Computed values

When Os_Ga in zincblende GaAs (charge 0, spin 1/2, about C3v symmetry, nucleus: Os with 4 As at 2.38 to 2.40 Å, part of the defect and with the most spin) is calculated with PBEsol on HSE06 geometries (remark: transition-metal guests' couplings missed their lab check; sensitive to the k-mesh; much of the isotropic part may be the PAW potential's error; the PAW potential made test molecules' isotropic parts too large; the orbital term is left out, and may be large; the isotropic part lacks core polarization), the ¹⁸⁹Os isotropic hyperfine coupling constant is -21.0 MHz.